MgS (space group P63mc) by DFT-LDA -> calculated electronic band gap 3.21 eV